Simulation summary

According to HISS, the (110) surface of MnCu3Al4 in P4/mmm (8.2 Å film) has a magnetic moment per atom of 0.45 μB/atom.
At the r²SCAN+rVV10 level, La₂NiAgZn in P2₁/m, #11 shows a volume of 23.1 Å^3/atom.
At the HSE12+SOC level, an atomically thin sheet of WMoSSe₃ in Pmc2₁, #26 (1 layer) shows a calculated bandgap energy of 2.08 eV.
According to DFT (LDA), a neutral As-site vacancy (site 3 of 7) in In₇GaPAs₇ in P1, #1 (32-atom cell, from the pure elements) (remark: doubtful: it includes the strain energy of another functional's geometry) has an E_form of 2.50 eV.
At the DFT-PBEsol level, a (112̄0)-oriented CaRhSb₂ surface in R3m, #160 (8.5 Å film) shows an E_surf of 0.80 J m⁻².
According to MACE-MPA-0 (machine-learned potential), Cd substituting for Al in YbAl₂ in Fd3̄m, #227 (1 in 16) has a substitutional energy of 0.19 eV.
According to DFT-HSE06, a (001)-oriented FeGeO₃ clinopyroxene surface (10.0 Å film) has a calculated bandgap energy of 1.78 eV.
According to PET-OMat-S (machine-learned potential), Co₂Pd₂Ni₅ in C2/m, #12 has an arithmetic mean of the Voigt and Reuss shear moduli of 81.24 GPa, a modulus of elasticity (Hill average) of 212.0 GPa, a νH of 0.305, a longitudinal sound velocity vl (polycrystalline) of 5.463 km/s, an isotropic aggregate VS of 2.894 km/s and a Debye characteristic temperature from elastic data of 422.1 K.
At the DFT (LDA) level, a (110)-oriented Ti₃NbFe₂ surface in P4/mmm, #123 (8.3 Å film) shows a work function Φ of 4.03 eV.
At the DFT-r2SCAN level, NdSBr in P2₁/c, #14 shows a highest spin moment of any atom of 2.704 Bohr magnetons.
According to r²SCAN+D3(BJ)-ATM+SOC, a (110)-oriented HfZr₂Cu surface in P4/mmm, #123 (11.1 Å film) has a calculated bandgap energy of 0.00 eV.
According to DFT-PBEsol, Pb substituting for Si (4-fold site) in CaNiSi2 in C2/c (1 in 16) has a density of electronic states g(E) within roughly 0.4 eV on either side of the Fermi level of 0.417 states/eV per atom.